{"compound": "Bi3 In1 Se8 Sn2", "space_group": "C2/m, #12", "system": "valence-band holes", "method": "HSE06+SOC", "S (900 K, doping 1e+18 cm⁻³) [μV/K]": -82, "S (900 K, doping 1e+19 cm⁻³) [μV/K]": -72, "S (900 K, doping 1e+20 cm⁻³) [μV/K]": 70, "S (900 K, doping 1e+21 cm⁻³) [μV/K]": 126}
{"compound": "fergusonite YTaO4", "space_group": "C2/c, #15", "system": "n-type carriers", "method": "HSE06+SOC", "S (300 K, doping 1e+18 cm⁻³) [μV/K]": -629, "S (300 K, doping 1e+19 cm⁻³) [μV/K]": -432, "S (300 K, doping 1e+20 cm⁻³) [μV/K]": -243, "S (300 K, doping 1e+21 cm⁻³) [μV/K]": -86}
{"compound": "Ge2 Mg1 Na4 Se6", "space_group": "C2, #5", "method": "r2SCAN meta-GGA", "remark": "signs depend on the cell's orientation", "piezoelectric strain tensor component d34 [pC/N]": -2.1, "piezoelectric strain tensor component d36 [pC/N]": 1.3}
{"compound": "Ag2 Ba1 S2 Se2 Sn1", "space_group": "C2, #5", "system": "T = 300 K", "method": "r2SCAN+rVV10", "third-order force as a percentage of the second-order force for classical thermal displacements": 22, "percentage share of four-phonon interactions in the scattering of heat-conducting phonons": 25, "percent of lattice heat conduction due to interband phonon tunneling": 24}